NiPd2Sc4Zn (space group R-3m, no. 166) | DFT-r2SCAN | single-crystal elastic constant C33: 165.8 GPa | single-crystal elastic constant C44: 27.76 GPa | ν (Hill average): 0.362 | longitudinal wave speed cL in a polycrystal: 4.994 km/s | shear sound speed (polycrystalline): 2.321 km/s | ΘD (elastic): 299.8 K
As3Ga5NSb (space group Cm, no. 8), in the In5NAs3Sb lattice | DFT-HSE06 | theoretical band gap: 0.0 eV
Cd2S3SeSn2 (space group Pmm2, no. 25) | TASK | hole effective mass (harmonic mean over directions): 0.822 m_e
Co2Pt3Ni3 (space group Pm) | DFT-HSE06 | mean atomic volume: 13 Å^3/atom
CoLi3Pt12 (space group P4/mmm, no. 123) | DFT-PBEsol | formation energy: -0.3 eV per atom
Sr2CuSb (space group Fm-3m) | WC | formation energy: -0.6 eV per atom
Ba2HFBr2 (space group P-4m2) | PET-MAD-S 1.6 (machine-learned potential) | G_VRH: 18.85 GPa | Young's modulus (Voigt–Reuss–Hill average): 48.12 GPa | single-crystal elastic constant C11: 65.03 GPa | single-crystal elastic constant C12: 19.67 GPa | single-crystal elastic constant C13: 27.04 GPa | single-crystal elastic constant C33: 47.05 GPa
MoNiV2 (space group P4/mmm, no. 123), under 3 GPa pressure | DFT-HSE06 (remark: doubtful) | mean magnitude of the group velocity on the Fermi surface: 2.869 10⁵ m/s
C2CuN3 (space group Cmcm, no. 63) | rVV10 | mean atomic volume: 13 Å^3/atom
Ba3Fe2Se9Sr (space group P3m1, no. 156) | PET-OMat-S (machine-learned potential) (remark: not the ground state) | mean atomic volume: 30 Å^3/atom
BiLiO6Sc2 (space group R3, no. 146), R3 chemical order, 75% hetero-pairs | r2SCAN+D3(BJ) | mean atomic volume: 12 Å^3/atom
Cu3SbSn2 (space group P4/mmm, no. 123) | TM (remark: doubtful) | refractive index at 589 nm: 1.823
HgMgSe2 (space group Cc, no. 9) | PET-OMAD-S (machine-learned potential) | total-energy difference E − E(ordered Cm): 0.213 meV atom⁻¹
C2Pd2Pt (space group C2, no. 5), -3% equibiaxial strain in (010) | DFT-PBEsol | electronic DOS in a window of about ±0.2 eV centered on the Fermi energy: 0.405 states/eV per atom | strain energy: 13.65 meV atom⁻¹ | average in-plane stress (tensile positive): -6.429 GPa
CuPdSr4Zn2 (space group P-6m2, no. 187), in the Ba4PdCuZn2 lattice | rVV10 | single-crystal elastic constant C33: 10.29 GPa | single-crystal elastic constant C44: 2.74 GPa | ν (Hill average): 0.258 | longitudinal wave speed cL in a polycrystal: 2.172 km/s | shear sound speed (polycrystalline): 1.240 km/s | ΘD (elastic): 122.8 K
CoMnPtSn (space group F-43m, no. 216) | DFT-r2SCAN | theoretical band gap: 0.0 eV
Co3N (space group P6_322, no. 182), +1.6% biaxial (10-10) strain at constant perpendicular cell length | DFT-PBEsol | net magnetic moment μ: 0.7 μ_B/atom
Al2C2Cr3Nb (space group P3m1, no. 156) | DFT-HSE06 | bulk modulus B0: 206 GPa
Al3As2Ga3Sb4 (space group P3m1, no. 156) | DFT-PBEsol | single-crystal elastic constant C44: 24.60 GPa | ν (Hill average): 0.273 | Vickers hardness predicted by an empirical model: 4.513 GPa | longitudinal wave speed cL in a polycrystal: 4.492 km/s | shear sound speed (polycrystalline): 2.509 km/s | ΘD (elastic): 277.1 K
NiAsO2 (space group P1), spins ferromagnetic | DFT-r2SCAN | mean atomic volume: 13 Å^3/atom
CNNaO (space group R3m, no. 160) | TASK | me*: 0.67 m_e
H16O4P2Sn6 (space group P-1, no. 2) | DFT (LDA) (remark: doubtful: it includes the strain energy of another functional's geometry) | formation energy: -0.3 eV per atom
O (space group P4_2/mnm, no. 136), under 4.5 GPa pressure | DFT-r2SCAN | net magnetic moment μ: 1.0 μ_B/atom
Ge2Hf2PdPt (space group Pmc2_1, no. 26) | MACE-MPA-0 (machine-learned potential) | G_VRH: 76.72 GPa | Young's modulus (Voigt–Reuss–Hill average): 201.5 GPa | ν (Hill average): 0.314 | longitudinal wave speed cL in a polycrystal: 4.649 km/s | shear sound speed (polycrystalline): 2.423 km/s | ΘD (elastic): 313.8 K
CoAu2Ga2 (space group P3m1) | PBEsol+DMFT | largest long-lived d-shell local moment in the paramagnetic state: 0.439 μB | maximum equal-time d-shell moment: 1.446 μB | quasiparticle mass enhancement factor m*/mb: 1.503
PbPt2Pu2 (space group P4/mbm, no. 127) | DFT-PBEsol | bulk modulus B0: 112 GPa
C20H8Br2Mn2O8S2 (space group P-1, no. 2) | r2SCAN+rVV10 | formation energy: -0.4 eV per atom
AlC2Ti3 (space group P6_3/mmc, no. 194), +3% shear deformation between [1-100] and [0001] | DFT-HSE06 | electronic DOS in a window of about ±0.4 eV centered on the Fermi energy: 0.225 states/eV per atom | strain energy: 4.868 meV atom⁻¹ | τ: 4.108 GPa
Mn4Ni3Pd2Pt (space group P4mm, no. 99) | DFT-r2SCAN (remark: without LO-TO splitting) | highest-frequency Γ mode without LO–TO splitting: 265 1/cm
Gd4Ge6Ru7 (space group Im-3m, no. 229) | PBE+U | lattice parameter along the a axis: 8.427 Å
Cd2NF (space group Fd-3m) | DFT-r2SCAN | mean atomic volume: 15 Å^3/atom
TaW2 (space group Fd-3m, no. 227) | DFT-PBEsol | bulk modulus B0: 273 GPa